Computed values

Compound & Symmetry & Case & Functional & Result \\
\hline
rhombohedral InGaAsBi(11$\bar{2}$0) & R3m & t$_{film}$ = 4.5 Å & DFT-PBE & electron affinity (EA) 3.69 eV \\
monoclinic TiMoN & C2/c & S substitutional on N (SN), 1 of 10 replaced & DFT-PBEsol & a-axis lattice constant 6.012 Å; b-axis lattice constant 8.040 Å; lattice constant c 4.200 Å; ⟨d$_{NN}$⟩ (dopant site, 6-fold coordination) 2.284 Å; volume change per atom 2.677 % \\
trigonal Li$_2$ClBr(11$\bar{2}$0) & P3m1 & t$_{film}$ = 16.0 Å & MS2 & computed band gap E$_g$ 5.98 eV \\
Cu2Sb & P4/nmm & Ge substituting for Sb, 1 in 8 & DFT-PBE & a-axis lattice constant 4.004 Å; lattice constant c 6.129 Å; ⟨d$_{NN}$⟩ (dopant site, 9-fold coordination) 2.690 Å; volume change per atom -1.719 % \\
cubic Sn$_3$Si$_5$ & P$\bar{4}$3m & - & DFT-HSE06 & computed band gap E$_g$ 1.01 eV \\
orthorhombic SnGe$_4$Si(100) & Imm2 & H-terminated 6.1 Å slab & DFT-PBE & ionization energy 4.58 eV \\
HfO$_2$ & - & (001)-oriented slab, thickness ~13 Å, Se replacing the outermost O atoms & DFT-PBE & computed band gap E$_g$ 2.18 eV \\
trigonal CdHgSTe(11$\bar{2}$0) & P3m1 & t$_{film}$ = 8.7 Å & DFT-PBE & computed smallest valence-to-conduction band gap at the same k-point 1.123 eV \\